{"compound": "TaSi2 contact to AlGaAs2(001)", "method": "r2SCAN meta-GGA", "energy per unit interface area [J/m2]": 1.64}
{"compound": "Tl contact to α-Ga2O3(11-20)", "method": "r2SCAN meta-GGA", "energy per unit interface area [J/m2]": 1.41}
{"compound": "Rh2Ge on Si(001)", "method": "r2SCAN meta-GGA", "energy per unit interface area [J/m2]": -0.63}
{"compound": "Er3Si5 on Si(001), with segregated P", "method": "r2SCAN meta-GGA", "energy per unit interface area [J/m2]": 0.72}